DFT results

| crystal | symmetry | method | result |
|---|---|---|---|
| La<sub>6</sub>C<sub>2</sub>NS<sub>3</sub> | C2/m, monoclinic | DFT-r2SCAN | interband ε2 (3 eV) 4.0; interband ε2 (5 eV) 7.7 |
| RbCdSbF6 | P3 | DFT-r2SCAN | computed least direct gap 4.53 eV; computed band gap with spin-orbit coupling 4.36 eV |